First-principles data

| compound | symmetry | case | functional | remark | A_iso(⁶⁹Ga) [MHz] | ⁶⁹Ga anisotropic hyperfine parameter b (A∥ = a + 2b) [MHz] |
|---|---|---|---|---|---|---|
| wurtzite GaN | P63mc | Fe on Ga's site next to O on N's site, charge 0, spin 2, about Cs symmetry, nucleus: Ga with 4 N at 1.92 to 1.96 Å, 3.12 Å from the atom with the most spin, mean of 2 alike | r²SCAN on HSE06 geometries | the isotropic part lacks core polarization; in a test radical the isotropic part was over 25% off the all-electron value | 11.5 | 0.89 |